Computed values

pristine Cu(100), ordered monolayer of the amine C4H11N (R-NH2 → RNH2*, R = butyl), 4.51 molecules per nm², 2 per cell | rev-vdW-DF2 (remark: this kind of calculation missed its lab check; such changes were mostly too negative; not every molecule is bonded to the surface) | work function shift relative to the uncoated surface -1.80 eV
pristine Mo(110), ordered monolayer of the phosphonic acid C11H25O4P (R-PO(OH)2 → RPO3H* + ½ H2, R = 11-hydroxyundecyl), 4.77 molecules per nm², 1 per cell | rev-vdW-DF2 (remark: this kind of calculation missed its lab check; such changes were mostly too negative) | work function shift relative to the uncoated surface -2.33 eV
bare anatase TiO$_{2}$(101) slab, ordered monolayer of the carboxylic acid C11H5F17O2 (R-COOH → RCOO* + H*, R = 1H,1H,2H,2H-perfluorodecyl, H* on a surface anion), 3.45 molecules per nm², 2 per cell | BEEF-vdW on rev-vdW-DF2 geometries (remark: this kind of calculation missed its lab check; such changes were mostly too negative) | coating-induced work function change Δφ from the vacuum level shift under flat-band conditions 0.65 eV
clean α-Al$_{2}$O$_{3}$(0001) surface, ordered monolayer of the phosphonic acid C12H27O3P (R-PO(OH)2 → RPO3H* + H*, R = dodecyl, H* on a surface anion), 2.56 molecules per nm², 1 per cell | rev-vdW-DF2 (remark: this kind of calculation missed its lab check; such changes were mostly too negative; protons moved, so the layer isn't quite the equation's product; includes a rearrangement of the surface) | coating-induced work function change Δφ from the vacuum level shift under flat-band conditions -0.34 eV